Within TM, Au4SiP (R-3m) is found to have an electronic density of states near the Fermi level (within about 0.2 eV) of 0.388 states/eV per atom.
Within hybrid DFT (HSE06), Sn2HfTe6 (C2/m) is found to have an electronic density of states near the Fermi level (within about 0.2 eV) of 0.546 states/eV per atom.
Within r2SCAN+rVV10, L12 Pd<sub>3</sub>Fe (at p = 7.5 GPa) is found to have an electronic density of states near the Fermi level (within about 0.2 eV) of 0.594 states/eV per atom, a mean Fermi speed of 3.996 10⁵ m/s, a degree of spin polarisation around E<sub>F</sub> of -46.85 % and a maximum local spin moment of 3.468 μB. In experiments on Pd3Fe (Cu3Au (L1_2) type, ordered, Pm-3m) at ambient pressure, the ordered moment is 3 μB (for Fe, extrapolated to 0 K, neutron diffraction and magnetization).
Within DFT (PBEsol), Ti6Al2N (P-3m1) is found to have an electronic density of states near the Fermi level (within about 0.2 eV) of 1.076 states/eV per atom, a modulus of rigidity (Hill average) of 32.25 GPa, an E<sub>Hill</sub> of 89.61 GPa, an elastic modulus C<sub>11</sub> of 201.6 GPa, an elastic modulus C<sub>12</sub> of 122.5 GPa and an elastic modulus C<sub>13</sub> of 72.73 GPa.